Na₂ZnGe₂S₆ in No. 9
functional: r²SCAN
mean electron mass: 0.75 m_e

Rb₂PaCl₆ in No. 164
functional: r²SCAN+rVV10
mean electron mass: 8.60 m_e

Rb₂Ag(BF₄)F₂ in No. 1
functional: r²SCAN
mean electron mass: 0.76 m_e

half-Heusler TbNiSb
functional: r²SCAN
mean electron mass: 0.67 m_e

r-BN
functional: r²SCAN+rVV10
mean electron mass: 0.50 m_e

Na₂Sn₂S₃ in No. 8
functional: r²SCAN+rVV10
mean electron mass: 0.90 m_e

SrZnVF₆ in No. 149
functional: r²SCAN+U
mean electron mass: 0.57 m_e

Co₂V₂O₇ in No. 12
functional: r²SCAN+U
mean electron mass: 3.90 m_e

hcp Xe in No. 194
functional: r²SCAN+rVV10
mean electron mass: 0.39 m_e

RhGeTe in No. 4
functional: r²SCAN
mean electron mass: 0.91 m_e

C20H10F2N2O2 in P-1
functional: r²SCAN+rVV10
mean electron mass: 4.00 m_e

C₁₇H₁₇N₃O₂ in No. 7
functional: r²SCAN+rVV10
mean electron mass: 4.20 m_e